First-principles data

With DFT (r2SCAN), we obtain for the (110) face of Pt4Cu intermetallic (I4/m) (12.9 Å film) an E_vac − EF of 5.36 eV.
With hybrid DFT (HSE06), we obtain for neutral iridium on the tantalum site (IrTa) (12-fold site) in Ta7Ir intermetallic (Pm-3) (32-atom cell, Ir-rich) (remark: doubtful: it includes the strain energy of another functional's geometry) a formation enthalpy of -2.88 eV.
Calculations on a neutral vacancy on the hydrogen sublattice (VH) in potassium copper hydride KCuH2 (I-42d) (32-atom cell) with hybrid DFT (HSE06) yield a computed ε(lowest unoccupied) − ε(highest occupied) of 0.848 eV, a net spin magnetisation per cell of 1 Bohr magnetons and a highest spin moment of any atom of 0.064 Bohr magnetons.
Calculations on a germanium atom occupying a phosphorus lattice site (GeP) in ordered Ba0.5Sr0.5AgP (P-3m1) (1 in 8) with B1WC (remark: doubtful) yield a net spin magnetisation per cell of 0.000 Bohr magnetons and a highest spin moment of any atom of 0.000 Bohr magnetons.
With PET-OMAD-S (machine-learned potential), we obtain for ScZrPtPd (F-43m) a bulk elastic modulus of 144 GPa.
Calculations on TaCoCuAl (P4mm) with TM yield a density of states within about 0.4 eV of the Fermi energy of 0.639 states/eV per atom.
Calculations on the (10-10) face of V4In2CN (P-3m1) (7.8 Å film) with DFT-PBEsol yield an E_vac − EF of 3.80 eV.
Calculations on Bi2SSe2 (Cm) with rVV10 yield an average volume per atom of 28.9 Å³/atom.
With hybrid DFT (HSE06), we obtain for the (11-20) face of barium osmium iron oxide BaOsFeO6 (P312) (10.2 Å film) (remark: doubtful) a computed VBM–CBM gap of 1.09 eV.
With DFT-PBEsol, we obtain for a zinc atom occupying an indium lattice site (ZnIn) (next to 1 Cl and 5 I) in ordered InCl0.25I0.75 (Cmmm) (1 in 16) (remark: doubtful) a net spin magnetisation per cell of 0.333 Bohr magnetons and a highest spin moment of any atom of 0.115 Bohr magnetons.
Calculations on the (100) face of CuAl2-type Ta2Ni (6.2 Å film) with DFT (r2SCAN) yield a mean NN distance of 2.500 Å, a geometric slab thickness excluding atomic radii of 4.512 Å and a shortest interatomic distance d_min of 2.421 Å.
Calculations on a neutral O vacancy in ScCu6O8 (Fm-3m) (30-atom cell, from the pure elements) with DFT (r2SCAN) yield a formation enthalpy of 2.27 eV.